Calculated properties

1. gaseous Ti(O)H, name: hydridooxotitanium: PBE0-D3(BJ)//ωB97X-D3(BJ) adiabatic electron affinity (EA_a) 1.19 eV